Si-terminated CoSi2(111) slab with Ru substituted at one Si site 1.5 Å below the surface by r2SCAN+rVV10 on rescaled rev-vdW-DF2 geometries (remark: the same calculation in rev-vdW-DF2 missed its lab check on pure metals; the thin clean slab is slightly more stable with its upper planes slid) → substitution energy (Ru taken from solid Ru, Si returned to solid Si) 0.74 eV, segregation energy (from the like site 6.1 Å deep, negative if this site is favored) 0.31 eV
Ni/Si-terminated NiSi(111) slab with I substituted for one of its top-layer Si atoms, unit cell with b < a < c, I leaves the site during geometry optimization by r2SCAN+rVV10 on rescaled rev-vdW-DF2 geometries (remark: the same calculation in rev-vdW-DF2 missed its lab check on pure metals) → substitution energy (I taken from gaseous HI minus ½ H2, Si returned to solid Si) -0.48 eV, segregation energy (from the like site 4.9 Å deep, negative if this site is favored) -4.24 eV
one Mg atom filling a single Rh vacancy 4.3 Å beneath the Al/Rh-terminated (110) facet of RhAl by BEEF-vdW on rescaled rev-vdW-DF2 geometries (remark: the same calculation in rev-vdW-DF2 missed its lab check on pure metals) → substitution energy (Mg taken from solid Mg, Rh returned to solid Rh) 2.73 eV
substitutional I at the Al site 4.9 Å below the Al/Sc-terminated Al3Sc(111) surface by RPBE on rescaled rev-vdW-DF2 geometries (remark: the same calculation in rev-vdW-DF2 missed its lab check on pure metals) → substitution energy (I taken from gaseous HI minus ½ H2, Al returned to solid Al) 2.58 eV
Al in place of one Si atom in the top plane of the Si-terminated MnP-type RhSi(011) surface, axes b < a < c by rev-vdW-DF2 (remark: this method missed its lab check on pure metals) → substitution energy (Al taken from solid Al, Si returned to solid Si) 0.00 eV, segregation energy (from the like site 4.2 Å deep, negative if this site is favored) -0.22 eV
P_Ti defect 1.8 Å beneath the Si-terminated (111) surface of C54-TiSi2, lattice parameters a < b < c, P moves off the lattice site on relaxation by r2SCAN+rVV10 on rescaled rev-vdW-DF2 geometries (remark: the same calculation in rev-vdW-DF2 missed its lab check on pure metals; the clean surface is partly reconstructed; metastable, as the impurity lies lower away from the site) → substitution energy (P taken from gaseous PH3 minus 3/2 H2, Ti returned to solid Ti) 3.32 eV, segregation energy (from the like site 4.7 Å deep, negative if this site is favored) -0.89 eV
Rh in place of one Ir atom 4.4 Å below the Ir(111) surface by RPBE on rescaled rev-vdW-DF2 geometries (remark: the same calculation in rev-vdW-DF2 missed its lab check on pure metals) → substitution energy (Rh taken from solid Rh, Ir returned to solid Ir) -0.08 eV
Hf in place of one Rh atom 3.7 Å below the Rh(100) surface by rev-vdW-DF2 (remark: this method missed its lab check on pure metals) → substitution energy (Hf taken from solid Hf, Rh returned to solid Rh) -2.29 eV
Sb in place of one Cu atom 5.4 Å below the Cu(100) surface by RPBE on rescaled rev-vdW-DF2 geometries (remark: the same calculation in rev-vdW-DF2 missed its lab check on pure metals) → substitution energy (Sb taken from gaseous SbH3 minus 3/2 H2, Cu returned to solid Cu) -0.51 eV
Al in place of one Ni atom 0.2 Å below the Al/Ni-terminated NiAl(110) surface by rev-vdW-DF2 (remark: this method missed its lab check on pure metals) → substitution energy (Al taken from solid Al, Ni returned to ferromagnetic solid Ni) 0.45 eV, segregation energy (from the like site 4.2 Å deep, negative if this site is favored) -1.28 eV
N_Mo in MoSi2(112) (tetragonal, Si-terminated, site depth 5.0 Å), N displaced from the lattice site after relaxation by BEEF-vdW on rescaled rev-vdW-DF2 geometries (remark: the same calculation in rev-vdW-DF2 missed its lab check on pure metals) → substitution energy (N taken from gaseous NH3 minus 3/2 H2, Mo returned to solid Mo) 5.22 eV
one Hf atom filling a single Si vacancy 3.0 Å beneath the Co/Si-terminated (100) facet of CoSi by RPBE on rescaled rev-vdW-DF2 geometries (remark: the same calculation in rev-vdW-DF2 missed its lab check on pure metals; the clean slab may be magnetic) → substitution energy (Hf taken from solid Hf, Si returned to solid Si) 0.96 eV
substitutional Zn at the Si site 4.2 Å below the Ru/Si-terminated CsCl-type RuSi(110) surface by rev-vdW-DF2 (remark: this method missed its lab check on pure metals) → substitution energy (Zn taken from solid Zn, Si returned to solid Si) 0.76 eV
Ge-doped Ru(10-10) (one substitutional dopant, site 0.7 Å below the surface), Ge displaced from the lattice site after relaxation by r2SCAN+rVV10 on rescaled rev-vdW-DF2 geometries (remark: the same calculation in rev-vdW-DF2 missed its lab check on pure metals) → substitution energy (Ge taken from solid Ge, Ru returned to solid Ru) -1.35 eV, segregation energy (from the like site 4.6 Å deep, negative if this site is favored) -1.60 eV
B in place of one Al atom 4.7 Å below the Al(111) surface, B relaxes off the site by RPBE on rescaled rev-vdW-DF2 geometries (remark: the same calculation in rev-vdW-DF2 missed its lab check on pure metals) → substitution energy (B taken from gaseous BH3 minus 3/2 H2, Al returned to solid Al) 0.98 eV
Mo_Ta in Al3Ta(110) (Al-terminated, site depth 1.3 Å) by r2SCAN+rVV10 on rescaled rev-vdW-DF2 geometries (remark: the same calculation in rev-vdW-DF2 missed its lab check on pure metals) → substitution energy (Mo taken from solid Mo, Ta returned to solid Ta) 0.17 eV, segregation energy (from the like site 4.0 Å deep, negative if this site is favored) 0.17 eV